First-principles data

- HfO₂ glass, one Ar atom, diffusion bottleneck of a single cell, in an Hf5O5 ring, centered 1.35 Å from the closest atom of the guest-free glass, closest contact d(Ar–O) = 2.39 Å: r²SCAN+rVV10 (remark: a learned potential made the glass; bonds of the glass change; a lower path may be missing) hopping distance for the barrier crossing 1.9 Å, maximum net displacement of a glass atom in the jump over the barrier 2.3 Å, hopping barrier for that one jump from its shallower minimum, using coarser settings 1.21 eV, barrier height of that single hop above the lower of its two minima, at coarser numerical settings 1.27 eV
- amorphous SiO2 with 4.1 OH per nm², band of the O-H stretch of hydrogen-bonded OH bonded to Si (the lower in wavenumber of 2 such; one mode per cell) at the reacting site before the step O-SiHCl2* + H2O → O-SiHCl(OH)* + HCl (earlier: SiHCl3 binds at O-H and loses Cl as HCl), 1.5 nm² cell: rev-vdW-DF2 (remark: such values missed their lab check in r2SCAN+rVV10; one small patch, and a learned potential made the glass) harmonic vibrational wavenumber ν̃ 3272 cm-1